DFT results

We ran LDA on Pt3SiGe (Cmcm) (remark: doubtful: it includes the strain energy of another functional's geometry) and found that its energy of mixing from Pt3Ge2 and Pt3Si2 in the Cmcm structure is -13.64 meV/atom.